Calculated properties

compound; symmetry; system; theory; remark; result
CuAlO2; Pna21; -; optB88-vdW; -; average electron effective mass 0.62 mₑ
Li2RaGeSe4; I-42m; -1.6% biaxial strain in the (001) plane; PET-MAD-S 1.6 (machine-learned potential); -; mean atomic volume 27.1 Å³/atom
TeAt; P-1; -; DFT-LDA; doubtful: this method may have relaxed the cell to another structure than the given one; lowest zone-center optical phonon frequency (negative if imaginary) 14.56 cm⁻¹
TaTi2SiC4; P3m1; at 4.5 GPa; PET-OMat-S (machine-learned potential); -; lowest zone-center optical phonon frequency (negative if imaginary) 91.43 cm⁻¹
B2 MgAu; Pm-3m; (001) in-plane biaxial strain of +1.5%; HSE12+SOC; "doubtful: the k-mesh, or the interpolation on it, may be too coarse; without LO-TO splitting"; maximum zone-center phonon frequency (no LO-TO splitting) 196 cm⁻¹
WTa2; I4/mmm; -; HSE06 hybrid DFT; -; calculated bandgap energy 0.00 eV
HfRb2I6; R-3; -; rVV10; -; formation energy from the elements -1.55 eV/atom
A15 PbV3; -; -; DFT (PBEsol); -; lowest zone-center optical phonon frequency (negative if imaginary) 66.35 cm⁻¹